## monoclinic calcium platinum indium germanide (Ca₂Pt₂InGe₃) (Cm)
DFT-r2SCAN results
density of states at the Fermi level: 0.36 per eV per atom

## Sr2PdPt2 (Immm)
DFT-r2SCAN results
density of states at the Fermi level: 0.40 per eV per atom